{"compound": "trigonal rubidium lithium rhodium fluoride RbLiRhF₆", "space_group": "P312, no. 149", "method": "r2SCAN+rVV10", "cell volume per atom [A^3/atom]": 15.8}
{"compound": "tetragonal intermetallic Yb₅Cu₂Cd", "space_group": "I4/mcm, no. 140", "system": "Va_Yb (q = 0) (14-fold site), 32-atom supercell, referenced to the pure elements", "method": "N12", "remark": "doubtful: it includes the strain energy of another functional's geometry", "formation energy E_f [eV]": 1.37}
{"compound": "AuSb", "space_group": "Fm-3m", "method": "r2SCAN+SOC", "calculated VBM–CBM gap [eV]": 0.00}
{"compound": "Ti6GaC", "space_group": "R-3", "method": "PBEsol", "density of electronic states g(E) within roughly 0.4 eV on either side of the Fermi level [states/eV per atom]": 1.051}
{"compound": "CsRbIn2O2", "space_group": "Cm", "system": "(010) surface, 3.6 Å film", "method": "SevenNet-l3i5 (machine-learned potential)", "remark": "doubtful: the cells may differ in a second way, such as a distortion that only some of them made, so their differences needn't come from the stated change", "E_surf [J m⁻²]": 0.14}
{"compound": "CsBiSTe", "space_group": "R3m", "system": "(11-20) surface, 6.5 Å film", "method": "r²SCAN", "E_surf [J m⁻²]": 0.28}
{"compound": "monoclinic Hg₂MgCdS₃Se", "space_group": "Pm, no. 6", "method": "PET-OMat-S+D3(BJ) (machine-learned potential)", "transverse elastic wave velocity in the polycrystal [km s⁻¹]": 1.646, "θD from elastic constants [K]": 187.4}
{"compound": "KNa2YBr5Cl", "space_group": "P1", "method": "r²SCAN", "remark": "doubtful", "directionally averaged hole effective mass (harmonic mean) [m_e]": 6.287}
{"compound": "Co2Al3", "space_group": "R-3m", "system": "(10-11) surface, 7.1 Å film", "method": "HSE12", "density of electronic states g(E) within roughly 0.2 eV on either side of the Fermi level [states/eV per atom]": 0.232, "degree of spin polarisation around EF [%]": 15.58, "maximum site-projected spin moment [μ_B]": 1.901}
{"compound": "HfPdNiAl", "space_group": "P-3m1", "system": "(10-10) surface, 10.8 Å film", "method": "PBEsol", "workfunction [eV]": 3.98}
{"compound": "monoclinic strontium aluminum phosphide Sr₃Al₂P₄", "space_group": "C2/c, no. 15", "system": "Ti_Al, 12.5% Ti doping", "method": "DD-r2SCANH", "remark": "doubtful", "calculated width of the largest electronic gap close to EF [eV]": 1.480}
{"compound": "tetragonal intermetallic Nb₂VAu (110)", "space_group": "P4/mmm, no. 123", "system": "d_slab = 4.6 Å", "method": "MGGAC", "density of electronic states g(E) within roughly 0.2 eV on either side of the Fermi level [states/eV per atom]": 0.874}
{"compound": "orthorhombic zirconium vanadium germanide Zr₂VGe₆", "space_group": "C222, no. 21", "method": "WC", "remark": "doubtful: it includes the strain energy of another functional's geometry", "formation enthalpy [eV atom⁻¹]": -0.47}
{"compound": "hexagonal Sc₂TeS", "space_group": "P6₃/mmc, no. 194", "system": "Va_Sc (q = 0), 32-atom supercell, referenced to the pure elements", "method": "MACE-MPA-0 (machine-learned potential)", "formation energy E_f [eV]": 1.30}
{"compound": "TaMoSe3Te", "space_group": "Pmm2", "method": "rVV10", "B0 [GPa]": 43}
{"compound": "rhombohedral zirconium vanadium telluride Zr₃VTe₈", "space_group": "R3̄m, no. 166", "system": "Bi_Te (next to 1 V and 2 Zr), 1/16 substitution", "method": "LDA (VWN)", "density of electronic states g(E) within roughly 0.4 eV on either side of the Fermi level [states/eV per atom]": 0.580, "degree of spin polarisation around EF [%]": 27.79, "M_tot per cell [μ_B]": 2.392, "maximum site-projected spin moment [μ_B]": 1.496}
{"compound": "orthorhombic K₄Ag₂SbBi", "space_group": "Amm2, no. 38", "method": "r2SCAN+rVV10", "calculated width of the largest electronic gap close to EF [eV]": 1.379, "calculated occupied-unoccupied gap [eV]": 1.379}
{"compound": "Sr5Au4Ge", "space_group": "P4/mmm", "method": "MACE-MPA-0 (machine-learned potential)", "G_VRH [GPa]": 16.95, "polycrystalline Young's modulus (Hill) [GPa]": 43.55, "C11 [GPa]": 54.65, "C12 [GPa]": 23.27, "C13 [GPa]": 22.09, "C33 [GPa]": 58.66}
{"compound": "rhombohedral intermetallic SrCu₃ (112̄0)", "space_group": "R3̄m, no. 166", "system": "d_slab = 8.3 Å", "method": "PBEsol", "workfunction [eV]": 3.53}
{"compound": "Heusler InAu₂Zr", "system": "Va_Au (q = 0), cell size N_atoms = 32", "method": "PBEsol", "density of electronic states g(E) within roughly 0.4 eV on either side of the Fermi level [states/eV per atom]": 0.348}
{"compound": "cubic lanthanum lutetium aluminum oxide LaLu₃Al₄O₁₂", "space_group": "Im3̄m, no. 229", "method": "HISS", "calculated VBM–CBM gap [eV]": 5.53}
{"compound": "orthorhombic silver gallium germanide Ag₁₄GaGe", "space_group": "Amm2, no. 38", "method": "TM", "density of electronic states g(E) within roughly 0.4 eV on either side of the Fermi level [states/eV per atom]": 0.293}
{"compound": "diamond-cubic Ge", "method": "evGW0@r2SCAN", "remark": "doubtful: the k-points may have missed a band edge, or a crossing of bands", "calculated width of the largest electronic gap close to EF [eV]": 0.931, "calculated occupied-unoccupied gap [eV]": 0.931}
{"compound": "alpha-AlAgO₂", "system": "Ru_Ag, 1/7 substitution", "method": "r²SCAN", "remark": "doubtful: differences from other cells or methods may come from unequal k-meshes, smearings or other settings", "maximum site-projected spin moment [μ_B]": 1.735}